Sn replacing Hf neighboring Ba replacing Hf (SnHf–BaHf) in monoclinic hafnium oxide (charge -1, spin 1/2, about C1 symmetry, nucleus: Ba with 8 O at 2.38 to 3.21 Å, part of the defect, 4.43 Å from the atom with the most spin) was studied in HSE06 (remark: the isotropic part lacks core polarization), where its isotropic ¹³⁷Ba hyperfine coupling a equals 79.2 MHz and its axial ¹³⁷Ba hyperfine coupling b (A∥ = a + 2b) equals 24.1 MHz.